* amorphous HfO2 with 6.7 OH/nm², reaction O-H* + Hf(MeCp)2Me2 → O-Hf(MeCp)Me2* + MeCpH (Hf(MeCp)2Me2 = dimethylbis(methylcyclopentadienyl)hafnium) at a full inhibitor layer of acetylacetone (enol) (bound by Hacac + OH* → C5H7O2* + H2O; 3.3 per nm²), less one molecule per cell,, surface cell area 1.19 nm², p = 10 Pa: transition-state theory on HSE06-D3(BJ)//r2SCAN+rVV10 (remark: not checked against measurements; from a constrained structure, not a true saddle; one patch of a glass that a learned potential made; with estimated vibrations) log10 of the rate constant from the adsorbed state in s⁻¹ at 250 °C -26.2